low-density amorphous structure of InGaZnO₄ at 5.53 grams per cubic centimetre, O atom (bonded to 2 In and 1 Zn; 2.59 Å from the defect) at an O vacancy holding two H (charge 0; as two H on metals; the missing O was bonded to 4 In; nearest metals In at 2.1 Å, In at 2.3 Å, In at 2.3 Å, In at 2.5 Å and Zn at 3.5 Å); r²SCAN (remark: such values missed their lab check; a learned potential made the glass; the structure isn't a minimum in HSE06); ¹⁷O quadrupolar coupling constant C_Q: 4.55 MHz; quadrupolar asymmetry: 0.49